{"compound": "BaZr0.5Nb0.5O3", "space_group": "Pm-3m", "system": "random alloy", "method": "r2SCAN meta-GGA", "avg. NN spacing (Zr–O) [Å]": 2.10, "avg. NN spacing (Nb–O) [Å]": 2.05}
{"compound": "GaxAl1−xSb (x = 0.111)", "space_group": "F-43m", "system": "random solid solution", "method": "r²SCAN+rVV10", "avg. NN spacing (Ga–Sb) [Å]": 2.65, "avg. NN spacing (Al–Sb) [Å]": 2.67}
{"compound": "Ti3Al0.5Si0.5C2", "space_group": "P6_3/mmc", "system": "random solid solution", "method": "r2SCAN meta-GGA", "avg. NN spacing (Ti–Al) [Å]": 2.80, "avg. NN spacing (Ti–Si) [Å]": 2.78, "mean separation between nearest-neighbor aluminum atoms [Å]": 3.03, "avg. NN spacing (Al–Si) [Å]": 3.05, "mean separation between nearest-neighbor silicon atoms [Å]": 3.18}
{"compound": "Si1−xSnx (x = 0.067)", "space_group": "Fd-3m", "system": "random solid solution", "method": "r2SCAN meta-GGA", "mean separation between nearest-neighbor silicon atoms [Å]": 2.37, "avg. NN spacing (Si–Sn) [Å]": 2.54, "mean separation between nearest-neighbor tin atoms [Å]": 2.72}
{"compound": "Nb3Te2S2", "space_group": "P6_3/m", "system": "random solid solution", "method": "r²SCAN+rVV10", "avg. NN spacing (Nb–Te) [Å]": 2.83, "avg. NN spacing (Nb–S) [Å]": 2.59}
{"compound": "HfxV1−xN (x = 0.5)", "space_group": "Fm-3m", "system": "random solid solution", "method": "r2SCAN meta-GGA", "avg. NN spacing (Hf–N) [Å]": 2.21, "avg. NN spacing (V–N) [Å]": 2.20}
{"compound": "HfxMn1−xB2 (x = 0.25)", "space_group": "P6/mmm", "system": "random solid solution", "method": "r2SCAN meta-GGA", "avg. NN spacing (Hf–B) [Å]": 2.42, "avg. NN spacing (Mn–B) [Å]": 2.37}
{"compound": "Ir0.746Au0.254", "space_group": "Fm-3m", "system": "random alloy", "method": "r2SCAN meta-GGA", "mean separation between nearest-neighbor iridium atoms [Å]": 2.74, "avg. NN spacing (Ir–Au) [Å]": 2.81, "mean separation between nearest-neighbor gold atoms [Å]": 2.79}
{"compound": "Nb0.5Mo0.5Pt", "space_group": "Pmma", "system": "random alloy", "method": "r2SCAN meta-GGA", "mean separation between nearest-neighbor niobium atoms [Å]": 2.86, "avg. NN spacing (Nb–Mo) [Å]": 2.79, "avg. NN spacing (Nb–Pt) [Å]": 2.82, "mean separation between nearest-neighbor molybdenum atoms [Å]": 2.76, "avg. NN spacing (Mo–Pt) [Å]": 2.81}
{"compound": "MoIr0.233Rh0.767", "space_group": "Pmma", "system": "random alloy", "method": "r2SCAN meta-GGA", "avg. NN spacing (Mo–Ir) [Å]": 2.73, "avg. NN spacing (Mo–Rh) [Å]": 2.74, "mean separation between nearest-neighbor iridium atoms [Å]": 2.76, "avg. NN spacing (Ir–Rh) [Å]": 2.76, "mean separation between nearest-neighbor rhodium atoms [Å]": 2.75}
{"compound": "ZnSnxGe1−xP2 (x = 0.125)", "space_group": "I-42d", "system": "random solid solution", "method": "r2SCAN meta-GGA", "avg. NN spacing (Sn–P) [Å]": 2.49, "avg. NN spacing (Ge–P) [Å]": 2.34}
{"compound": "Ca2Sr2IrO6", "space_group": "R-3c", "system": "random solid solution", "method": "r2SCAN meta-GGA", "avg. NN spacing (Ca–O) [Å]": 2.52, "avg. NN spacing (Sr–O) [Å]": 2.58}